Crystal; System; Method; Remark; Result
clean Ru(0001) surface after addition of 15.9 Cl/nm²; recoil ejection of Cl from the surface, outermost Cl atom with 1 Cl-Ru bond to the surface, recoil along the outward surface normal, 0.76 nm² cell, 0 K; r²SCAN molecular dynamics; not checked against measurements; "estimated outward kinetic energy of the ejected Cl atom after a recoil of 3.496 eV 0.09 eV; estimated outward kinetic energy of the ejected Cl atom after a recoil of 4.097 eV 0.87 eV"
gaseous SiMe3(NC4H8); name: trimethyl(pyrrolidino)silane; binary-encounter-Bethe (BEB) theory on Hartree-Fock orbitals with an ωB97M-V threshold; this method missed its lab check; total electron-impact ionization cross section at the peak 23.9 Å²
amorphous multicomponent oxide with In, Ga and Zn cations in a mole ratio of 2:3:1; "O atom (of a hydroxyl; neighbours In at 2.20 Å (which has 6 O), In at 2.24 Å (5 O), In at 2.26 Å (5 O); H at 0.980 Å; 0.98 Å from the defect) at interstitial H (charge +1; as a hydroxyl; nearest metals Zn at 2.5 Å, Ga at 2.6 Å, In at 2.6 Å, In at 2.7 Å and In at 2.7 Å)"; r2SCAN meta-GGA; "not checked against measurements; a learned potential made the glass; without the cell's charged background, about 0.2 eV higher per unit of positive charge; with the core hole its sign may differ"; "O 1s XPS binding energy shift (initial-state approximation) referenced to the mean of all O sites in the defect-free film 0.83 eV; initial-state chemical shift of the O 1s XPS binding energy from the same atom's defect-free value 1.55 eV"
amorphous Ga-Zn mixed oxide with a molar Ga-to-Zn ratio of 1:1; "Zn atom (bonded to 4 O; 3.04 Å from the defect) at an O vacancy holding one H (charge -1; as H on metal; the missing O was bonded to 2 Ga and 1 Zn; nearest metals Ga at 1.7 Å, Ga at 2.0 Å, Zn at 2.2 Å, Ga at 3.6 Å and Ga at 3.6 Å)"; r2SCAN meta-GGA; "such values missed their lab check; a learned potential made the glass; metals trap two of the electrons"; "⁶⁷Zn NQCC (C_Q) 29.5 MHz; ηQ 0.24"